Simulation summary

GGA-PBEsol run on MgRh2Ga4 (P4_2/mnm), neutral magnesium-on-rhodium antisite (MgRh), 28-atom simulation cell, with respect to the elemental phases finished: E_f = 1.82 eV
r2SCAN+rVV10 run on La2Sc4Ge3O2 (I4/mmm), (101) surface, 8.4 Å film finished: vacuum work function = 2.72 eV
r²SCAN run on Zr2ZnIn (P4/mmm) finished: enthalpy of formation = -0.35 eV per atom
HSE run on Ru2Ni(001) (Cmcm), 8.4 Å thin film finished: DOS near EF (about ±0.2 eV) = 0.634 states/eV per atom
WC run on InGaAlP3(010) (Cc), 11.9 Å thin film (remark: doubtful: it includes the strain energy of another functional's geometry) finished: surface formation energy = 0.91 J/m^2
GGA-PBEsol run on Mg2Cd3Te5 (Cm), substitutional vanadium impurity at the cadmium site (site 1 of 2), 1 out of 9 finished: net spin magnetization integrated over the cell = 3 Bohr magnetons, highest spin moment of any atom = 2.531 Bohr magnetons
OFR2 run on RuIr3 (P4/mmm), substitutional gold impurity at the iridium site (AuIr) (next to 8 Ir and 4 Ru), 1 out of 24 finished: DOS near EF (about ±0.4 eV) = 0.943 states/eV per atom
GGA-PBEsol run on V7Rh (I4/mmm) finished: stiffness matrix element C33 = 357.6 GPa, stiffness matrix element C44 = 62.40 GPa, Poisson's ratio (Voigt–Reuss–Hill average) = 0.341, polycrystalline longitudinal sound velocity = 6.587 km/s, polycrystalline transverse sound velocity = 3.236 km/s, θD from elastic constants = 461.4 K
BLYP run on CoNi3Si4(010) (Pmc2_1), 11.3 Å thin film finished: DOS near EF (about ±0.2 eV) = 0.387 states/eV per atom
GGA-PBEsol run on Zr2Pt2GaAl (P-6m2), neutral aluminum-site vacancy (VAl), 36-atom simulation cell, with respect to the elemental phases finished: E_f = 2.30 eV
MS0 run on LaCmCl6 (P-6) finished: harmonic mean of the directional hole effective masses = 2.498 mₑ, highest spin moment of any atom = 6.603 Bohr magnetons, mixing energy of CmCl3 and LaCl3 in the P63/m structure = 4.332 meV per atom
GGA-PBEsol run on BeZnS2 (P-4m2), substitutional phosphorus impurity at the sulfur site (PS), 1 out of 16 finished: substitutional energy = 2.65 eV
M08-SO run on In5NP4 (Cm), neutral phosphorus-site vacancy (VP) (site 3 of 4), 30 atoms per supercell (remark: doubtful) finished: net spin magnetization integrated over the cell = 0.500 Bohr magnetons, highest spin moment of any atom = 0.129 Bohr magnetons
rVV10 run on TiMoS2Se2 (P3m1), neutral titanium-site vacancy (VTi), 24 atoms per supercell (remark: doubtful: the cell, or its vacuum, may be too small for this result) finished: DOS near EF (about ±0.4 eV) = 0.108 states/eV per atom
MACE-MPA-0 (machine-learned potential) run on TiNi3Al6 (Amm2) (remark: doubtful: the cell and its end members may not have kept one structure) finished: ΔE_mix vs. I4/mmm Ti2Al3 and I4/mmm Ni2Al3 = 47.01 meV per atom
LMBJ run on AgAlS2 (P3m1), substitutional antimony impurity at the silver site (SbAg), 1 out of 9 finished: net spin magnetization integrated over the cell = 2 Bohr magnetons, highest spin moment of any atom = 0.498 Bohr magnetons
GGA-PBEsol run on NbRu2NiAl2(010) (Amm2), 4.2 Å thin film finished: DOS near EF (about ±0.2 eV) = 0.710 states/eV per atom
MACE-MPA-0 (machine-learned potential) run on beta-Mn-type Mo3Al2C, substitutional silver impurity at the molybdenum site (AgMo), 1 out of 12 finished: substitutional energy = 1.71 eV
MS1 run on Sr3Al2Sn4 (C2/m), substitutional indium impurity at the aluminum site (InAl), 1 out of 6 finished: substitutional energy = -0.09 eV
GGA-PBEsol run on YGa4Al (Pmma), neutral Ga vacancy (next to 4 Al, 6 Ga and 2 Y), 48-atom cell finished: average outward displacement of the defect's nearest neighbors = -0.052 Å, largest displacement of a host atom = 1.151 Å
PET-OMat-S (machine-learned potential) run on Mo4Mn5CrFe2 (C2/m) (remark: doubtful: the cell and its end members may not have kept one structure) finished: ΔE_mix vs. R-3m Mo2Cr3Fe and R-3m Mo2Mn3Fe = -6.659 meV per atom
SOGGA run on SrNiRuGe2 (F222) finished: calculated band gap Eg = 0.00 eV
mBEEF run on Mg8RuRh3Ir2Au2 (Pm) finished: DOS near EF (about ±0.4 eV) = 0.494 states/eV per atom
LDA run on Mg2GeO4 (Pbam) (remark: doubtful: it includes the strain energy of another functional's geometry) finished: enthalpy of formation = -2.65 eV per atom